Simulation summary

Calculations on rhombohedral Ni3Ga2Al2 in R-3m with r2SCAN meta-GGA yield a plasma energy ħω_p of 5.79 eV, a r.m.s. Fermi speed of 6.46 ×10⁵ m/s, a ρ·λ of 10.9 ×10⁻¹⁶ Ω m², a minimum plasma energy ħω_p of 5.26 eV, a max. plasma freq. of 6.04 eV and a product of bulk resistivity and mean free path (ρ_0λ) along the optimal axis of 10.4 ×10⁻¹⁶ Ω m².

With r2SCAN meta-GGA, we obtain for hexagonal Ni6Sb2P in P-62m a principal EFG component V_zz at the Sb site of 10.8 ×10²¹ V/m², a quadrupole asymmetry parameter for antimony of 0.00, a modulus of the antimony nuclear quadrupole coupling e²Qq/h of 142 MHz, a highest pure quadrupole resonance frequency of antimony of 42.7 MHz, a principal EFG component V_zz at the P site of -1.08 ×10²¹ V/m² and a quadrupole asymmetry parameter for phosphorus of 0.00.

Calculations on monoclinic NaPrP2S6 in P21/c with r2SCAN meta-GGA yield a m_e* of 3.30 m_0.

Calculations on monoclinic La3Ir2O in C2/c with r2SCAN meta-GGA yield an avg. Im ε_inter for λ from 800 to 2500 nm of 21.